{"formula": "MgSc2GeN4", "sg": "I-42m", "xc": "r2SCAN", "hole effective mass (harmonic mean over directions) [m_0]": 3.834}
{"formula": "Cs2SrCl4", "sg": "I4/mmm", "xc": "PBEsol", "hole effective mass (harmonic mean over directions) [m_0]": 3.088}
{"formula": "CaPbMo2O8", "sg": "I-4", "xc": "r2SCAN+rVV10", "hole effective mass (harmonic mean over directions) [m_0]": 1.795, "alloy formation enthalpy from the I41/a parent compounds PbMoO4 and CaMoO4 [meV atom⁻¹]": 10.99}
{"formula": "NaLiSe", "sg": "R-3m", "xc": "mTASK", "hole effective mass (harmonic mean over directions) [m_0]": 0.949}
{"formula": "Sn2Ge4SeTe5", "sg": "P3m1", "xc": "LDA", "remark": "doubtful", "hole effective mass (harmonic mean over directions) [m_0]": 0.085}
{"formula": "YScV2O8", "sg": "I-4", "xc": "r2SCAN", "remark": "doubtful", "hole effective mass (harmonic mean over directions) [m_0]": 1.967}
{"formula": "LiSc2BiO6", "sg": "R3", "xc": "WC", "remark": "doubtful", "hole effective mass (harmonic mean over directions) [m_0]": 2.647}
{"formula": "Sc4Al3N7", "sg": "R3m", "xc": "BEEF-vdW", "hole effective mass (harmonic mean over directions) [m_0]": 0.455}